Simulation summary

r2SCAN predicts that MgCd3S4 (I-42m) has a formation energy per atom of -1.04 eV/atom.
r2SCAN gives MgIn2SeS3 (P1) a formation energy per atom of -1.00 eV/atom.
r2SCAN+D3(BJ) predicts that HfTiSnPtSe8 (P2/m) has a formation energy per atom of -0.85 eV/atom.
HSE06 predicts that ordered Mg0.75Hg0.25O (Pmm2) (remark: doubtful: it includes the strain energy of another functional's geometry) has a formation energy per atom of -2.01 eV/atom.
r2SCAN gives ZrCu2Ga (P4/mmm) a formation energy per atom of -0.18 eV/atom.
r2SCAN predicts that Pd2Cd5Au (Cmmm) has a formation energy per atom of -0.28 eV/atom.
MACE-MPA-0 (machine-learned potential) predicts that ordered Ba0.75Ca0.25O (Cmmm) has a formation energy per atom of -2.63 eV/atom.
PBEsol gives CdTlPSe (R3m) a formation energy per atom of -0.16 eV/atom.
r2SCAN+rVV10 predicts that Lu2InS (R-3m) has a formation energy per atom of -1.36 eV/atom.
PBEsol gives GaB2As3 (P3m1) a formation energy per atom of 0.06 eV/atom.
PET-OMat-S (machine-learned potential) predicts that ordered Ge3Mo0.5W0.5Co2 (I4/mmm) has a formation energy per atom of 0.10 eV/atom.
PBEsol gives CeNiAs (P63/mmc) a formation energy per atom of -1.01 eV/atom.